Computed values

According to r²SCAN, HfZrPd (P4/nmm) has a formation enthalpy of -0.5 eV per atom.

At the r²SCAN level, YSeF (I4/m) shows a formation enthalpy of -3.1 eV per atom.

At the GGA-PBE level, Ta3IrB6 (Pmm2) shows a formation enthalpy of -0.6 eV per atom.

At the HSE06 level, CsNaTl2Be2F8 (P3m1) shows a formation enthalpy of -2.8 eV per atom.